Computed values

r²SCAN-D4//ωB97X-D3(BJ) gives the ionizing collision of an electron with a free SeO2F2 molecule producing SeOF2 + O⁺ + 2e (remark: not checked against measurements) a thermochemical threshold Eth(0 K) of 15.94 eV.
PBE0-D3(BJ)//ωB97X-D3(BJ) predicts that electron-impact ion-pair formation from gas-phase SeF2 giving SeF⁺ and F⁻ (remark: not checked against measurements) has a thermochemical threshold Eth(0 K) of 10.02 eV.
B2GP-PLYP-D3(BJ)//ωB97X-D3(BJ) gives neutral loss of OH on electron ionization of gaseous ZrCl2(OH)2 (products: ZrCl2(OH)⁺ + OH + 2 e⁻) (remark: not checked against measurements) a thermochemical threshold Eth(0 K) of 12.80 eV.
CCSD(T)//ωB97X-D3(BJ) predicts that I⁻ production by DEA to gas-phase CClI3 with CClI2 as the neutral fragment (remark: not checked against measurements) has a thermochemical threshold Eth(0 K) of -1.36 eV.
CCSD(T)//ωB97X-D3(BJ) predicts that neutral loss of SH on electron ionization of gaseous Nb(SH)2 (products: Nb(SH)⁺ + SH + 2 e⁻) (remark: not checked against measurements) has a thermochemical threshold Eth(0 K) of 10.81 eV.
PBE0-D3(BJ)//ωB97X-D3(BJ) gives the gas-phase dissociative electron attachment e⁻ + AlMe(tBu) → AlMe + tBu⁻ (remark: not checked against measurements) a thermochemical threshold Eth(0 K) of 1.59 eV.
ωB97M-V//ωB97X-D3(BJ) gives the gas-phase dissociative electron attachment e⁻ + Ru(allyl)Cl(CO)2 → RuCl(CO)2 + allyl⁻ (remark: not checked against measurements) a thermochemical threshold Eth(0 K) of 1.78 eV.
PBE0-D3(BJ)//ωB97X-D3(BJ) predicts that the gas-phase dissociative ionization e⁻ + TiPhCl3 → TiPhCl2 + Cl⁺ + 2 e⁻ (remark: not checked against measurements) has a thermochemical threshold Eth(0 K) of 17.09 eV.
B2GP-PLYP-D3(BJ)//ωB97X-D3(BJ) gives the gas-phase dissociative ionization e⁻ + Hdmamp → CH2NMe2⁺ + (CH3)2COH + 2 e⁻ (parent molecule: 1-dimethylamino-2-methyl-2-propanol) (remark: this method's mean absolute error is over its lab check's limit) a thermochemical threshold Eth(0 K) of 8.60 eV.
B2GP-PLYP-D3(BJ)//ωB97X-D3(BJ) gives the gas-phase dissociative electron attachment e⁻ + SnH2(NMe2) → SnH2⁻ + NMe2 (remark: not checked against measurements) a thermochemical threshold Eth(0 K) of 0.52 eV.
ωB97M-V//ωB97X-D3(BJ) gives the gas-phase ion-pair formation e⁻ + nacnac → CH3NC(CH3)CHC(CH3)N⁺ (rearranged) + CH3⁻ + e⁻ (parent molecule: the neutral radical of the N,N'-dimethyl-2,4-pentanediiminato ligand) (remark: not checked against measurements) a thermochemical threshold Eth(0 K) of 8.38 eV.
r²SCAN-D4//ωB97X-D3(BJ) gives the gas-phase dissociative electron attachment e⁻ + H2NCH2CH2NH2 → NH2CH2CH2⁻ + NH2 (parent molecule: ethylenediamine) (remark: not checked against measurements) a thermochemical threshold Eth(0 K) of 3.22 eV.